First-principles data

[GAM] CuAgAl12 (C2/m) (remark: doubtful: it includes the strain energy of another functional's geometry): alloy formation enthalpy from the R-3m parent compounds AgAl6 and CuAl6 = 4.387 meV per atom